Simulation summary

* La2Ni3P4 (P-4m2): r2SCAN D(E) averaged from about 0.4 eV below to about 0.4 eV above E<sub>F</sub> 0.387 states/eV per atom
* Li<sub>2</sub>MgTiO<sub>4</sub> (lithium magnesium titanium oxide) (#119), (100) surface plane, 6.0 Å thick layer: HSE06 calculated minimum vertical band gap 3.679 eV
* MnCoFe<sub>4</sub>Pt<sub>2</sub>Pd<sub>2</sub>Ni<sub>2</sub> (#6): PBEsol net magnetic moment μ 1.53 μ_B/atom
* Cs<sub>2</sub>CoS<sub>2</sub>F (#164), point defect Ba<sub>Cs</sub>, 1 in every 8 substituted: PBEsol calculated occupied-unoccupied gap 0.000 eV